{"formula": "CuGaBr4", "sg": "P-42c", "xc": "r2SCAN+rVV10", "number of 3d electrons per copper atom in filled states": 9.9, "centroid of the occupied Cu 3d PDOS (E_VBM = 0) [eV]": -0.60, "number of 4s electrons per gallium atom in filled states": 1.0, "centroid of the occupied Ga 4s PDOS (E_VBM = 0) [eV]": -8.56, "number of 4p electrons per gallium atom in filled states": 1.6, "number of 4p electrons per bromine atom in filled states": 5.3}
{"formula": "BaLaCu2Si2", "sg": "P-3m1", "xc": "DFT-r2SCAN", "C11 [GPa]": 118, "C12 [GPa]": 46.8, "C13 [GPa]": 39.5, "C33 [GPa]": 113, "C44 [GPa]": 33.7, "C14 [GPa]": 1.6}